We ran r2SCAN on neutral H_i in FeCoNi4 [Pmm2] (36-atom cell) and found that its near-Fermi-level density of states (DOS, window half-width ≈ 0.4 eV) is 0.800 states/eV per atom, its spin polarization near the Fermi level is -66.15 %, its net spin magnetic moment per cell is 45.3 Bohr magnetons and its maximum atom-resolved spin moment is 3.037 Bohr magnetons. We ran r2SCAN on Fe_Co (9-fold site) in Co5Sn7 [I4mm] (1 in 15) and found that its near-Fermi-level density of states (DOS, window half-width ≈ 0.4 eV) is 0.606 states/eV per atom. We ran r²SCAN+rVV10+SOC on HfNb2Si2C5 [Cm] and found that its near-Fermi-level density of states (DOS, window half-width ≈ 0.4 eV) is 0.315 states/eV per atom. When La_U in UCu2Si2 [I4/mmm] (1 in 5) is calculated with HSE12s, the near-Fermi-level density of states (DOS, window half-width ≈ 0.4 eV) is 0.281 states/eV per atom, the spin polarization near the Fermi level is 39.28 %, the net spin magnetic moment per cell is 10.92 Bohr magnetons and the maximum atom-resolved spin moment is 2.428 Bohr magnetons. When La substituting for Ta in 2H-TaSe2 [P63/mmc] (1 in 8) is calculated with LDA (remark: doubtful: the cells may differ in a second way, such as a distortion that only some of them made, so their differences needn't come from the stated change), the near-Fermi-level density of states (DOS, window half-width ≈ 0.4 eV) is 0.589 states/eV per atom. When neutral V_Ga (next to 2 Ga) in Sr3PdGa3 [P-1] (28-atom cell) is calculated with r2SCAN, the near-Fermi-level density of states (DOS, window half-width ≈ 0.4 eV) is 0.660 states/eV per atom. When neutral Pd_Fe (next to 3 Fe, 8 Ni and 1 Pd) in Fe4PdNi7 [P-1] (24-atom cell) is calculated with PBEsol, the near-Fermi-level density of states (DOS, window half-width ≈ 0.4 eV) is 1.015 states/eV per atom, the spin polarization near the Fermi level is -52.92 %, the net spin magnetic moment per cell is 28.52 Bohr magnetons and the maximum atom-resolved spin moment is 2.745 Bohr magnetons. We ran BEEF-vdW on Pt_Pd in Pd3In7 [Im-3m] (1 in 12) and found that its near-Fermi-level density of states (DOS, window half-width ≈ 0.4 eV) is 0.234 states/eV per atom.